La2Y2PSbBi2 in P2/m, (100) in-plane biaxial strain of +2.4%, no out-of-plane cell relaxation / optB88-vdW / calculated energy band gap 0.00 eV
intermetallic Rh3In in Pm-3m, cell parameters taken from Pt3In / HISS / calculated energy band gap 0.00 eV
rubidium indium iodide RbInI2 in C2/c / DSH / calculated energy band gap 3.57 eV
Mg2SnPbS2Se2 in Cm, -1% uniaxial strain along [001] / HSE / calculated energy band gap 1.55 eV